Calculations on a bilayer of α-In2Se3-type Ga2Te3 (fourfold side down) on α-In2Se3-type Ga2Te3 (fourfold side up) midway between AcBbA BaAcB and AcBbA CbBaC stacking (sites lettered from the bottom, anions in capitals) with optB86b-vdW (remark: not checked against measurements; rough, as the gap is nearly or fully closed; a layer's own planes slip at some shifts, so it may keep its form only by symmetry; sensitive to the choice of valence shells) yield an energy relative to AcBbA BaAcB stacking of 17.77 meV per unit cell and an interlayer spacing d (between the facing atomic planes) of 3.545 angstrom.